We ran GGA-PBE on AuCu2 (P-3m1) (remark: doubtful) and found that its N(E) within ~0.4 eV of EF is 0.323 states/eV per atom.
We ran GGA-PBE on Ta3Ti (Fm-3m) and found that its N(E) within ~0.4 eV of EF is 1.599 states/eV per atom and its enthalpy of mixing ΔH_mix with respect to pure Im-3m tantalum and Im-3m titanium is 20.54 meV per atom.
When cobalt ferrite (Fd-3m) is calculated with GGA-PBEsol (remark: doubtful), the N(E) within ~0.4 eV of EF is 0.809 states/eV per atom and the spin polarization ratio near the Fermi energy is -91.65 %.
We ran DFT-LDA on a neutral N self-interstitial in Ta4N5 (I4/m) (36-site supercell) and found that its N(E) within ~0.4 eV of EF is 0.172 states/eV per atom.
We ran GGA-PBEsol on InGaNAs (P3m1) (+2.4% biaxial strain in the (0001) plane, indexed on the ordered cell) and found that its N(E) within ~0.4 eV of EF is 0.279 states/eV per atom.
When Br at the S position (site 4 of 4) in ordered SnSSe0.5Te0.5 (P1) (sublattice concentration 1/8) is calculated with r²SCAN, the N(E) within ~0.4 eV of EF is 0.222 states/eV per atom.
When TaMoSe3Te (P3m1) is calculated with PBE+D3(BJ), the N(E) within ~0.4 eV of EF is 0.403 states/eV per atom.
We ran DFT-LDA on tetragonal CsO2 (I4/mmm) (remark: doubtful) and found that its N(E) within ~0.4 eV of EF is 1.318 states/eV per atom.
When Fe substituting for Ni in VNiSi (F-43m) (12.5% Fe) is calculated with GGA-PBEsol (remark: doubtful), the N(E) within ~0.4 eV of EF is 0.850 states/eV per atom and the spin polarization ratio near the Fermi energy is 54.97 %.
When Pd4GeSi3 (Pm) is calculated with WC (remark: doubtful: the average over energy may be far from the value at the Fermi level itself, and can even change the other way), the N(E) within ~0.4 eV of EF is 0.279 states/eV per atom.
We ran optB86b-vdW on Ga substituting for Al in TiTaAlC (P-3m1) (1 in 8) and found that its N(E) within ~0.4 eV of EF is 0.330 states/eV per atom.
When Au at the Cu position in L11 NiCu (dopant: Au, 6.25%) is calculated with GGA-PBEsol, the N(E) within ~0.4 eV of EF is 1.186 states/eV per atom.
When Ba at the La position in CaCu5-type lanthanum pentanickel (dopant: Ba, 16.7%) is calculated with BLYP, the N(E) within ~0.4 eV of EF is 1.115 states/eV per atom, the spin polarization ratio near the Fermi energy is -37.50 %, the total spin magnetic moment of the cell is 9.162 Bohr magnetons and the maximum site-projected spin moment is 0.358 Bohr magnetons.
We ran GGA-PBEsol on La at the Th position in ThWB4 (Cmmm) (sublattice concentration 1/4) and found that its N(E) within ~0.4 eV of EF is 0.281 states/eV per atom.
When As at the Si position in CoNi3Si8 (Pm-3m) (dopant: As, 12.5%) is calculated with DFT-LDA, the N(E) within ~0.4 eV of EF is 0.271 states/eV per atom.
When a neutral vacant N site (next to 5 Nb and 1 Ta) in HfTaNb4N6 (Pm) (24-site supercell) is calculated with r2SCAN+SOC, the N(E) within ~0.4 eV of EF is 0.310 states/eV per atom.
We ran r²SCAN on Zr2CuSe4 (Fd-3m) and found that its N(E) within ~0.4 eV of EF is 0.368 states/eV per atom.
We ran GGA-PBEsol on Y at the Ba position in BaTi2As2O (P4/mmm) (sublattice concentration 1/4) and found that its N(E) within ~0.4 eV of EF is 0.643 states/eV per atom.
We ran GGA-PBEsol on vanadium dioxide(R) and found that its N(E) within ~0.4 eV of EF is 0.718 states/eV per atom.
When Sb substituting for S (next to 2 Mo and 1 Re) in MoReS2Te2 (Imm2) (25% Sb) is calculated with r²SCAN, the N(E) within ~0.4 eV of EF is 0.492 states/eV per atom.
When α-tantalum hemicarbide (P-3m1) is calculated with r2SCAN+rVV10, the N(E) within ~0.4 eV of EF is 0.230 states/eV per atom.
We ran r2SCAN+rVV10 on a neutral Nb antisite on the Ta site in Ta2NbSi6 (C222) (36-site supercell) and found that its N(E) within ~0.4 eV of EF is 0.297 states/eV per atom.
When Ti substituting for Sc in YSc2N3 (P-3m1) (1 in 8) is calculated with GGA-PBE, the N(E) within ~0.4 eV of EF is 0.089 states/eV per atom.
We ran WC on a neutral vacant Bi site (7-fold site) in Sc2GaBi3 (P-6m2) (24-site supercell) and found that its N(E) within ~0.4 eV of EF is 0.594 states/eV per atom.
We ran GGA-PBE on Pb substituting for Ru in Ru2Cl3Br3 (Amm2) (1 in 8) (remark: doubtful) and found that its N(E) within ~0.4 eV of EF is 0.720 states/eV per atom.
We ran GGA-PBE on In at the Mg position in CaMgHf2P4 (P4/mmm) (sublattice concentration 1/8) and found that its N(E) within ~0.4 eV of EF is 0.246 states/eV per atom.
When germanium-IV is calculated with AM05, the N(E) within ~0.4 eV of EF is 0.209 states/eV per atom.
When Hf at the Zr position in Zr4Co7Ge6 (Im-3m) (sublattice concentration 1/8) is calculated with rev-vdW-DF2, the N(E) within ~0.4 eV of EF is 0.543 states/eV per atom.
When a neutral vacant Cu site in NiCu2Zn (P4/mmm) (32-atom simulation cell, -1.6% equibiaxial strain parallel to (001)) is calculated with GGA-PBEsol, the N(E) within ~0.4 eV of EF is 0.306 states/eV per atom.
We ran r²SCAN on Fe2Co3PdNi2 (Pmmm) and found that its N(E) within ~0.4 eV of EF is 0.695 states/eV per atom, its spin polarization ratio near the Fermi energy is -62.09 % and its maximum site-projected spin moment is 3.087 Bohr magnetons.
We ran GGA-PBEsol on V substituting for Hf in HfAu2 (I4/mmm) (1 in 9) and found that its N(E) within ~0.4 eV of EF is 0.539 states/eV per atom.
When O at the N position (site 1 of 2) in HfZr2N3 (C2/m) (dopant: O, 5.56%) is calculated with GGA-PBE, the N(E) within ~0.4 eV of EF is 0.321 states/eV per atom.